Task: estimate the r²SCAN result for MgPd2Sb2 (Pmmn).
Answer: average volume per atom 20.4 Å³ per atom

Q: What does r²SCAN give for tetragonal PdCo2Mg2Sc5 (P4/mbm)?
A: The ρλ product along the least favorable axis is 29.6 ×10⁻¹⁶ Ω m².

Q: What does r²SCAN give for monoclinic ScCuAgF6 (C2/c)?
A: The shear modulus is 13.8 GPa, the elastic modulus is 37.5 GPa, the Poisson ratio is 0.35, the mass density is 4.24 g/cm^3, the bulk modulus is 36.8 GPa and the universal elastic anisotropy (A_U) is 1.3.

Task: estimate the r²SCAN result for monoclinic BaCm(PO4)2 (C2/c).
Answer: mean Bader basin volume V_Bader of Ba 23.9 Å³, mean Bader volume per curium atom 15.3 Å³, mean Bader basin volume V_Bader of P 2.7 Å³ and mean Bader basin volume V_Bader of O 14.2 Å³

Task: estimate the r²SCAN result for tetragonal Au4Pd5V (P4/mmm).
Answer: d ln M/d ln V 1.64 and bulk modulus 168 GPa

Task: estimate the r²SCAN shifted to the HSE06 gap result for orthorhombic La2LiFrO4 (Cmcm).
Answer: refractive index extrapolated to infinite wavelength 1.94, high-frequency dielectric constant 3.78, refractive index n (λ = 589 nm) 1.98, birefringence in the long-wavelength limit 0.024, birefringence value (Δn) at λ = 589 nm 0.026 and Abbe number V_d 35

Task: estimate the r²SCAN result for hexagonal GaV4PN2 (P-6m2).
Answer: ρλ product along the least favorable axis 47.9 ×10⁻¹⁶ Ω m²

Task: estimate the r²SCAN result for tetragonal ZnBa2Ge2OS6 (P-42_1m).
Answer: valence-band separation E_v1 − E_v2 0.00 eV

Task: estimate the r²SCAN result for AgZnAl14 (Amm2).
Answer: bulk modulus B 92 GPa

Q: What does r²SCAN give for cubic MnCs3H6 (Fm-3m)?
A: The Re(ε) at 633 nm is 2.7 and the ε_2 at 633 nm is 0.37.

Q: What does r²SCAN+rVV10 give for monoclinic AsOF (P2_1/c)?
A: The arsenic electric field gradient (V_zz) is -29.4 ×10²¹ V/m², the η of the EFG at As is 0.24, the absolute value of the nuclear quadrupole coupling constant of arsenic is 221 MHz, the highest As NQR frequency is 112 MHz, the oxygen electric field gradient (V_zz) is 11.8 ×10²¹ V/m² and the η of the EFG at O is 0.55.

Task: estimate the r²SCAN result for monoclinic CuPd2Ba4 (Cm).
Answer: DOS at the Fermi level 0.52 per eV per atom

Task: estimate the r²SCAN result for monoclinic Sc2SrSi3O10 (P2_1/m).
Answer: bulk modulus B 117 GPa

Task: estimate the r²SCAN+rVV10 result for monoclinic Na2C6O6S2Cl4·2H2O (P2_1/c).
Answer: sodium electric field gradient (V_zz) 0.56 ×10²¹ V/m², η of the EFG at Na 0.38, absolute value of the nuclear quadrupole coupling constant of sodium 1.41 MHz, highest Na NQR frequency 0.720 MHz, sulfur electric field gradient (V_zz) 1.83 ×10²¹ V/m² and η of the EFG at S 0.58

Q: What does r²SCAN+rVV10 give for Tl3Bi2TiTe6 (C2/m)?
A: The Ti 3d orbital occupancy per atom is 2.7, the centre of gravity of the occupied Ti 3d states with respect to the top of the valence band is -1.89 eV, the Te 5s orbital occupancy per atom is 1.8, the centre of gravity of the occupied Te 5s states with respect to the top of the valence band is -11.40 eV, the Te 5p orbital occupancy per atom is 4.4 and the centre of gravity of the occupied Te 5p states with respect to the top of the valence band is -2.88 eV.

Q: What does r²SCAN give for trigonal SrGe4O9 (P321)?
A: The hole mass parallel to the c-axis is 2.6 m0.